Calculated properties

Compound  Space group  System  Method  Conduction band minimum below the vacuum level [eV]
Sb2OTe2  C2/m  sheet, 2 layers  HSEsol  4.1